First-principles data

When diffusion of the interstitial H along the Σ3 (111)[1-10] symmetric tilt grain boundary in fluorite NiSi2 is calculated with DFT (r2SCAN) (remark: not checked against measurements), the migration barrier along [1-10] is 0.72 eV, the migration barrier along [11-2] is 0.72 eV, the lowest activation energy for migration along the boundary minus that in the bulk is 0.45 eV and the migration barrier in the easiest direction minus the bulk's, plus the segregation energy is -1.13 eV.
We ran r²SCAN+rVV10//rev-vdW-DF2 on the gas-to-solid reaction forming one HfSi2(s) from HfI4(g) and 2 SiH4(g), with 2 H2(g) and 4 HI(g) as by-products (remark: this method missed its lab check, putting depositions too far uphill) and found that its electronic energy of reaction is 3.18 eV, its reaction free energy ΔG(T = 200 °C, p_i = 1 bar for each gas) is 1.36 eV, its reaction free energy ΔG(T = 300 °C, p_i = 1 bar for each gas) is 1.03 eV and its reaction free energy ΔG(T = 400 °C, p_i = 1 bar for each gas) is 0.68 eV.
We ran HISS on a vacant As site close to the coherent, pseudomorphic In0.5Ga0.5As/InP(001) interface (at a depth of 3.7 Å in the In0.5Ga0.5As from interface 1, with 2 Ga + 2 In as nearest neighbors) (remark: one site in one model; the defect moves or rebonds away from this site; not converged with the cell's size; the same calculation in HSE06 missed its lab check) and found that its effective correlation energy U_eff at charge state -2 is -0.34 eV.
When Cu on Ga's site in wurtzite GaN in P63mc (net spin 3 μB at charge +1 and 2 μB at charge 0) is calculated with HSE06 + one-dimensional multiphonon theory (remark: such values missed their lab check badly, and real capture can be far faster), the hole capture cross-section σ_p at 300 K via direct multiphonon emission, defect charge q = 0 before capture is 1e-14 cm², the hole capture cross-section σ_p at 450 K via direct multiphonon emission, defect charge q = 0 before capture is 7.5e-15 cm², the direct multiphonon hole capture coefficient at 300 K for the defect in charge state 0 is 1e-07 cm³/s and the apparent activation energy E_σ for hole capture at charge 0, from the cross-section near 300 K is -0.02 eV.
We ran r²SCAN+rVV10 on antipolar orthorhombic (Pbca) Hf0.5Zr0.5O2 with Sc on 6.25% of the cation sites and H on 3.12% of the anion sites (stress-free, one quasi-random Hf15Zr15Sc2O62H2 cell) (remark: not checked against measurements) and found that its minimum pseudocubic lattice parameter is 5.009 Å, its intermediate pseudocubic lattice parameter is 5.069 Å and its longest pseudocubic lattice constant is 5.230 Å.
We ran transition-state theory on HSE06-D3(BJ)//r²SCAN+rVV10 on the etch step Cl2(g) → Cl (on a further Ge) + Cl (on a further Ge), with the surface's Ge-Ge and Ge-Ge parted, and Ge-H formed (the first reaction of Cl2 near the Ge-Ge back bond of (*Ge)GeCl3; once the site has reacted with 2 HCl) on H-Ge(111) surface with each top Ge atom singly terminated (supercell cross-section 1.25 nm²) (remark: r2SCAN+rVV10 missed its lab check on barriers; another bond may react more easily; its electronic state is in doubt) and found that its log10 of the elementary-step rate per free surface site in s⁻¹ from the gas at p = 1 Torr and T = 25 °C is -9.2, its log10 of the elementary-step rate per free surface site in s⁻¹ from the gas at p = 1 Torr and T = 250 °C is -3.9, its log10 of the elementary-step rate per free surface site in s⁻¹ from the gas at p = 1 Torr and T = 600 °C is -0.9, its log10 of the elementary-step rate constant in s⁻¹ from the adsorbed state at T = 25 °C is -3.9, its log10 of the elementary-step rate constant in s⁻¹ from the adsorbed state at T = 250 °C is 3.2 and its log10 of the elementary-step rate constant in s⁻¹ from the adsorbed state at T = 600 °C is 7.0.
When the Au–Mn complex (Au_Si–Mn_i) in diamond cubic silicon (q = +1, S = 3/2, approximately C_3v symmetry) is calculated with PBEsol on HSE06 geometries (remark: may be spin-contaminated; sensitive to the k-mesh), the spin population summed over all Au atoms is -0.11 electrons, the spin population summed over all Mn atoms is 2.94 electrons and the spin population summed over all Si atoms is 0.17 electrons.
We ran r²SCAN+rVV10 on the band of the Mo-O stretch of O bonded to Mo and Zr (one mode per cell) at the reacting site after the step O-H* + MoO2Cl2 → O-MoO2Cl* + HCl on hydroxylated (001) face of monoclinic-phase ZrO2 with bridge-bonded OH at an areal density of 7.5 nm⁻² (supercell cross-section 1.1 nm²) (remark: the product may have lower forms) and found that its average length of the bonds undergoing the stretching vibration is 1.747 Å and its Cartesian interatomic force constant along the bond is 35.4 eV/Å².
We ran harmonic transition-state theory on r²SCAN+rVV10//rev-vdW-DF2 on breakdown of Hf(NH)Br already adsorbed on Hf/N-terminated HfN(100) into HfBr* and NH* (remark: the same calculation in rev-vdW-DF2 missed its lab check on barriers) and found that its log₁₀ of the forward rate constant k_f (s⁻¹) at 200 °C is -16.5, its log₁₀ of the forward rate constant k_f (s⁻¹) at 300 °C is -11.3, its log₁₀ of the forward rate constant k_f (s⁻¹) at 400 °C is -7.6 and its log10 of the backward rate constant in site⁻¹ s⁻¹ at 300 °C and unit coverages is 8.4.
We ran RPBE on rescaled r²SCAN geometries on a freestanding 1.83-nm-thick (100)-oriented thin film of tantalum phosphide in I4_1md, #109 (thickness of 11 atomic planes) (remark: not checked against measurements) and found that its formation energy per atom relative to the parent bulk crystal at 0 K is 0.278 eV atom⁻¹ and its effective surface energy γ_eff at 0 K (excess energy per nominal area) is 2.55 J/m^2.
We ran r²SCAN with half a core hole on an O atom (of a hydroxyl; neighbours Zn at 2.02 Å (which has 4 O), Zn at 2.08 Å (4 O), In at 2.46 Å (5 O); H at 0.989 Å; 0.99 Å from the defect) at interstitial H (charge +1; as a hydroxyl; nearest metals Zn at 2.2 Å, Zn at 2.4 Å, Ga at 2.4 Å, In at 2.7 Å and Zn at 2.8 Å) in amorphous multicomponent oxide with In, Ga and Zn cations in a mole ratio of 1:3:6 (remark: such values missed their lab check; a learned potential made the glass) and found that its oxygen K-edge absorption threshold shift ΔE relative to the same atom in the absence of the defect is 1.44 eV and its O K-edge XAS centroid shift vs. the same atom in the defect-free structure is 1.22 eV.
We ran hybrid DFT (HSE06) on the Al self-interstitial in alpha-aluminum oxide (overall spin moment 1 μB when the defect charge is 0, 0 μB when it is -1, metastable arrangement when it is -1) (remark: a lower electronic state was found; such values missed their lab check) and found that its luminescence band width at 0 K for capture of a hole by the defect with charge -1 is 0.58 eV.